DFT-LDA run on In2ZnHfN4 (space group Pm) finished: effective mass of electrons = 0.17 m_0
r2SCAN meta-GGA run on Rb4H3Cl (space group Pm-3m) finished: effective mass of electrons = 0.51 m_0
r2SCAN meta-GGA run on Li2HgSiSe3Te (space group Cm) finished: effective mass of electrons = 0.18 m_0
SG4 run on SrMg2Se3 (space group Immm) finished: effective mass of electrons = 0.15 m_0
HSE06 hybrid DFT run on InGaAl4P2Bi4 (space group Cm) finished: effective mass of electrons = 0.03 m_0
GGA-PBEsol run on GaB4As2P2Sb (space group P1) (remark: doubtful) finished: effective mass of electrons = 0.30 m_0
r²SCAN+rVV10+SOC run on PbCaS2 (space group R-3m) finished: effective mass of electrons = 0.30 m_0
WC run on Pb2SrS3 (space group P-3m1) finished: effective mass of electrons = 0.23 m_0
r²SCAN+D3(BJ) run on RbTaOI3Br (space group P1) (remark: doubtful) finished: effective mass of electrons = 1.80 m_0
GGA-PBEsol run on Ca2Li2HfSe5 (space group C2/m) finished: effective mass of electrons = 0.37 m_0
GGA-PBEsol run on RbCsSc2S4 (space group P-6m2) finished: effective mass of electrons = 0.57 m_0
GGA-PBEsol run on ordered Sc0.5Al0.5N (space group R3m), at 8 gigapascals (remark: doubtful) finished: effective mass of electrons = 1.61 m_0
GGA-PBEsol run on Ca2CdZnTe4 (space group I-4) finished: effective mass of electrons = 0.23 m_0
GGA-PBEsol run on Ba5V4O15 (space group P-3m1) finished: effective mass of electrons = 1.12 m_0
GGA-PBEsol run on Sr2MnZnO2Te2 (space group Cm) finished: effective mass of electrons = 1.48 m_0
HSE06 hybrid DFT run on In2SnTe4S (space group P1) finished: effective mass of electrons = 0.19 m_0